Simulation summary

gaseous AlH3(OH2), name: aquatrihydridoaluminium / ωB97X-D3(BJ) / shortest Al-H distance (center to ligand): 1.589 Å / longest Al-H distance (center to ligand): 1.600 Å / Al-O distance: 2.037 Å / H-Al-H angle: 118 degrees / smallest H-Al-O angle: 96 degrees / largest H-Al-O angle: 103 degrees